DFT results

Q: What does DFT-LDA give for a (0001) slab of Co<sub>2</sub>Ni (P-3m1) (6.0 Å thin film) (remark: doubtful: it includes the strain energy of another functional's geometry)?
A: The surface energy is 2.93 J/m².

Q: What does MACE-MPA-0 (machine-learned potential) give for a (11-20) slab of ordered Mg<sub>0.25</sub>Zn<sub>0.75</sub>S<sub>0.5</sub>Se<sub>0.5</sub> (P3m1) (7.8 Å thin film)?
A: The surface energy is 0.29 J/m².